## monoclinic hafnium oxide, Re substituting for Hf, net spin moment: 2 μB for charge +1, 3 μB for charge 0
HISS + one-dimensional multiphonon theory with HSE06 coupling results
remark: a lower electronic state was found; the host also self-traps holes; from an extrapolated curve; depends on where the coupling is taken; such values missed their lab check badly, and real capture can be far faster
direct multiphonon capture cross-section at 300 K (hole capture at charge 0): 3.5e-23 cm²